Simulation summary

We ran r2SCAN + spin-orbit coupling on TaOF3 [Cmcm, orthorhombic] and found that its valence-band spin-splitting energy is 0.00 meV, its linear spin-splitting coefficient for holes is 0.00 eV Å, its conduction-band spin splitting Δ_c is 0.00 meV and its spin-splitting coefficient α for conduction electrons is 0.00 eV Å.
We ran r2SCAN + spin-orbit coupling on Tl3Bi2ScS6 [C2/m, monoclinic] and found that its valence-band spin-splitting energy is 0.00 meV, its linear spin-splitting coefficient for holes is 0.00 eV Å, its conduction-band spin splitting Δ_c is 0.00 meV and its spin-splitting coefficient α for conduction electrons is 0.00 eV Å.
We ran r2SCAN + spin-orbit coupling on KGaPo2 [I4/mcm, tetragonal] and found that its valence-band spin-splitting energy is 0.00 meV, its linear spin-splitting coefficient for holes is 0.00 eV Å, its conduction-band spin splitting Δ_c is 0.00 meV and its spin-splitting coefficient α for conduction electrons is 0.00 eV Å.
We ran r2SCAN + spin-orbit coupling on C6H10BF4N3O2 [P21, monoclinic] and found that its valence-band spin-splitting energy is 0.00 meV and its conduction-band spin splitting Δ_c is 0.00 meV.
We ran r2SCAN + spin-orbit coupling on α-Na2PtO3 [C2/c, monoclinic] and found that its valence-band spin-splitting energy is 0.00 meV, its linear spin-splitting coefficient for holes is 0.00 eV Å, its conduction-band spin splitting Δ_c is 0.00 meV and its spin-splitting coefficient α for conduction electrons is 0.00 eV Å.
When BaAg2HfSe4 [I222] is calculated with r2SCAN + spin-orbit coupling, the valence-band spin-splitting energy is 0.00 meV, the linear spin-splitting coefficient for holes is 0.08 eV Å and the conduction-band spin splitting Δ_c is 30 meV.
We ran r2SCAN + spin-orbit coupling on C4H2ClN3O2 [Pna21] and found that its valence-band spin-splitting energy is 0.00 meV and its conduction-band spin splitting Δ_c is 0.00 meV.
When Ba4(HF2)(PF6)3F4 [P-1, triclinic] is calculated with r2SCAN + spin-orbit coupling, the valence-band spin-splitting energy is 0.00 meV, the linear spin-splitting coefficient for holes is 0.00 eV Å, the conduction-band spin splitting Δ_c is 0.00 meV and the spin-splitting coefficient α for conduction electrons is 0.00 eV Å.
We ran r2SCAN + spin-orbit coupling on Li3Ge3P7 [P21/m] and found that its valence-band spin-splitting energy is 0.00 meV, its linear spin-splitting coefficient for holes is 0.00 eV Å, its conduction-band spin splitting Δ_c is 0.00 meV and its spin-splitting coefficient α for conduction electrons is 0.00 eV Å.
We ran r2SCAN + spin-orbit coupling on Sr3O(CO4) [I4/mcm, tetragonal] and found that its valence-band spin-splitting energy is 0.00 meV, its linear spin-splitting coefficient for holes is 0.00 eV Å, its conduction-band spin splitting Δ_c is 0.00 meV and its spin-splitting coefficient α for conduction electrons is 0.00 eV Å.
When CsYSnBr6 [P312] is calculated with r2SCAN + spin-orbit coupling, the valence-band spin-splitting energy is 69 meV and the conduction-band spin splitting Δ_c is 230 meV.
We ran r2SCAN + spin-orbit coupling on CaAg2GeS4 [I-42m, tetragonal] and found that its valence-band spin-splitting energy is 0.00 meV and its conduction-band spin splitting Δ_c is 0.00 meV.